Simulation summary

Formula & System & Method & Remark & Si 2p3/2 BE (vs. E_vac of the adsorbate-free surface, one-point calibration to experiment) [eV] & Si 2p3/2 chemical shift referenced to the substrate's own Si 2p3/2 line [eV] \\
\hline
clean Si(111) 2×2, adatom/rest-atom reconstructed & surface Si atom (bonded to 4 Si; 0.1 Å above the adsorbate-free surface's top heavy atom) beside reacted AlMe3 (split into C2H6Al (on Si) and CH3 (on Si)), adsorbate coverage of 0.65 per nm² & PBEsol ΔSCF on r2SCAN+rVV10 geometries & its lab check passed, but had no case like this; the real surface's full reconstruction is left out; other products may be lower & 104.56 & 0.34 \\